## monoclinic Ta₃VC₂Si₂ in No. 6
PBEsol results
remark: doubtful: the average over energy may be far from the value at the Fermi level itself, and can even change the other way
density of states within about 0.2 eV of the Fermi energy: 0.489 states/eV per atom

## cubic Ba₂RuInO₆ in No. 225, biaxial ε∥ = +1.5%, (111) plane
MGGAC results
remark: not the ground state
net magnetic moment μ: 0.30 μB/atom

## tetragonal SrAg₂Au₂ in No. 139
PBEsol results
remark: without LO-TO splitting
ω_max(Γ): 148 cm-1

## orthorhombic Li₂CdSnTe₂Se₂ in No. 42
r2SCAN results
highest phonon frequency at q = 0 for the cell used in the calculation: 347.5 cm-1
E_mix (ref. Li₂CdSnTe₄ and Li₂CdSnSe₄, both I4̄2m): 12.33 meV/atom

## tetragonal Sc₄BiSb₃S₄ in No. 107
OFR2 results
volume: 22.4 Å3/atom

## alpha-cristobalite SiO2 in P41212, +2% uniaxial strain along [001]
AM05 results
calculated band gap: 5.70 eV
measured: unstrained SiO2 (amorphous, fused silica): band gap = 9.0 eV (298 K)

## NaGaSeTe in I212121
HSE06 results
calculated minimum direct band gap: 2.549 eV

## orthorhombic TaMoZnPt in No. 47
PBEsol results
minimum optical phonon frequency ω_min at the Γ point (imaginary modes negative): 82.36 cm-1
e-ph coupling constant: 0.546
300 K electron mean free path: 4.381 nm

## rhombohedral KNa₂Au₃P₂ in No. 166
rev-vdW-DF2 results
remark: doubtful: the gap is so narrow that the bands may be inverted
hole effective mass mh* harmonically averaged over directions: 0.191 mₑ

## CdHg3Zn4Se8 in P3m1
PBEsol results
remark: doubtful
average lattice thermal conductivity at 300 K: 1.160 W m⁻¹ K⁻¹
lattice thermal conductivity perpendicular to the c axis at 300 K: 1.451 W m⁻¹ K⁻¹
κL along the c axis at 300 K: 0.577 W m⁻¹ K⁻¹
lattice thermal conductivity (κxx + κyy + κzz)/3 at 300 K with one isotope per element: 1.180 W m⁻¹ K⁻¹

## Nb2WB6 in R-3m
PBEsol results
aggregate shear-wave velocity VS: 4.636 km s⁻¹
ΘD (elastic): 737.8 K

## Au2CuAl in Cmmm
r2SCAN results
density of states within about 0.2 eV of the Fermi energy: 0.255 states/eV per atom
Fermi velocity averaged over the Fermi surface: 11.69 10⁵ m/s
orientationally averaged unscreened plasma frequency: 8.228 eV
ρ0λ averaged over transport directions: 9.090 10⁻¹⁶ Ω m²

## MgTi2Pd3 in P4/mmm
HSE06 results
minimum optical phonon frequency ω_min at the Γ point (imaginary modes negative): 69.14 cm-1

## GaAlSb2S6 in R3m
r²SCAN+D3(BJ) results
E_f: -0.62 eV per atom

## orthorhombic Cs₂HgClBr₃ in No. 71, biaxial ε∥ = -0.5%, (100) plane
r2SCAN results
static relative permittivity: 10.2

## monoclinic Be₂Sn₂P₃Sb in No. 5
PET-OMat-S (machine-learned potential) results
remark: without LO-TO splitting
ω_max(Γ): 550 cm-1

## hexagonal VIrCo in No. 194, biaxial ε∥ = -0.75%, (0001) plane
r2SCAN results
lattice parameter along the a axis: 4.008 angstrom
c: 5.244 angstrom
density: 13.75 g/cm^3
mean nearest-neighbor separation: 2.417 angstrom
shortest bond length from V to its first coordination sphere: 2.314 angstrom
first-shell V bond distance (max.): 2.660 angstrom

## MgCu2In2S5 in Cm, +4.5% biaxial strain in the (010) plane
HSE06 results
calculated band gap: 0.99 eV

## rhombohedral MgHfO₃ in No. 161, using the MgTiO₃ cell parameters
r²SCANh results
calculated minimum direct band gap: 7.069 eV

## tetragonal HgRh₂NiC in No. 123
r2SCAN results
density of states within about 0.2 eV of the Fermi energy: 0.249 states/eV per atom

## cubic SrSc₂Se₄ in No. 227, using the SrLu₂Se₄ cell parameters
PBEsol results
static relative permittivity: 22.2

## TiNiIrSn in I-4m2
HSE06 results
E_f: -0.72 eV per atom

## Ca2AuSb in I4/mmm
HSE06 results
volume: 26.6 Å3/atom

## orthorhombic CaCu₂C₂ in No. 70
r²SCAN+SOC results
density of states within about 0.2 eV of the Fermi energy: 0.489 states/eV per atom

## monoclinic Zn₅S₃Te₂ in No. 5
HSE06 results
minimum optical phonon frequency ω_min at the Γ point (imaginary modes negative): 75.18 cm-1

## tetragonal Al₄NPAs₂ in No. 111, biaxial ε∥ = +2%, (001) plane
PET-MAD-S 1.6 (machine-learned potential) results
minimum optical phonon frequency ω_min at the Γ point (imaginary modes negative): 123.3 cm-1

## tetragonal ZnTaN₂ in No. 123, using the MgTaN₂ cell parameters
HSE06 results
density of states within about 0.2 eV of the Fermi energy: 0.160 states/eV per atom
Fermi velocity averaged over the Fermi surface: 9.939 10⁵ m/s

## tetragonal PGaO₂S in No. 99
r²SCAN+rVV10 results
volume: 13.5 Å3/atom

## AlBNSb in Pmm2
PET-MAD-S 1.6 (machine-learned potential) results
remark: without LO-TO splitting
ω_max(Γ): 849 cm-1

## AgPdZn2 in P4/mmm
PBEsol results
density of states within about 0.2 eV of the Fermi energy: 0.328 states/eV per atom
elastic stiffness c11: 210.6 GPa
elastic stiffness c12: 71.87 GPa
elastic stiffness c13: 140.2 GPa
elastic stiffness c33: 137.7 GPa
elastic stiffness c44: 80.02 GPa

## orthorhombic Tl₃NbO₄ in No. 44, at 6 GPa
r2SCAN results
first-shell Tl bond distance (max.): 2.661 angstrom
volume change: -14.57 %

## orthorhombic NbCuNi₆ in No. 65, at 2 GPa
r2SCAN results
remark: without LO-TO splitting
ω_max(Γ): 281 cm-1